First-principles data

According to r2SCAN meta-GGA, Zr at the fcc Cu Σ13 (320)[001] symmetric tilt boundary (optimal segregation site, A = 0.69 nm² per solute atom) has a smallest Zr-Cu spacing around the Zr solute of 2.73 angstrom, an atoms-in-molecules (AIM) charge of the Zr solute atom of 1.61 e and a Voronoi polyhedral volume of the Zr solute atom of 14.9 Å^3.